{"formula": "Al2=O• dangling bond near the a-Al₂O₃/1L MoS₂ interface", "case": "2.1 Å into the amorphous Al2O3 from interface 2, total charge 0, reaction: O-H → bare O + H on a nearby anion", "xc": "HSE06+D3(BJ)", "remark": "one path at one site in one model; not checked against measurements", "energy of the initial state relative to the neutral passivated site alone [eV]": 0.04, "energy of the transition state relative to the neutral passivated site alone [eV]": 1.48, "energy of the final state relative to the neutral passivated site alone [eV]": 1.05}